DFT results

Calculations on zinc-site lithium in InGaZnO4 [P2/m, No. 10] (S = 1/2 center in charge state 0, symmetry close to C1, host with ordered rows of Ga and Zn) with hybrid DFT (HSE06) yield a net spin on all the Ga atoms of -0.01 electrons, a net spin on all the In atoms of 0.00 electrons, a net spin on all the Li atoms of -0.01 electrons, a net spin on all the O atoms of 1.02 electrons and a net spin on all the Zn atoms of 0.00 electrons.

Calculations on nitrogen-site silicon in α-GaN (charge state 0, total spin 1/2, approximate point group C1) with hybrid DFT (HSE06) yield a net spin on all the Ga atoms of 0.24 electrons, a net spin on all the N atoms of 0.35 electrons and a net spin on all the Si atoms of 0.41 electrons.

With hybrid DFT (HSE06), we obtain for a vacancy of Ga in zinc-blende GaP [F-43m] (charge 0, spin 3/2, about Td symmetry) a net spin on all the Ga atoms of 0.25 electrons and a net spin on all the P atoms of 2.75 electrons.

Calculations on a vacancy–magnesium defect pair (V_O–Mg_Ga) in β-Ga2O3 (q = 0, S = 1/2, O site (3 Ga neighbors, d_avg = 1.91 Å) and Ga site (6 O neighbors, d_avg = 2.00 Å), point group ~C1) with PBEsol on HSE06 geometries (remark: this charge is never the stable one) yield a net spin on all the Ga atoms of 0.56 electrons, a net spin on all the Mg atoms of 0.05 electrons and a net spin on all the O atoms of 0.39 electrons.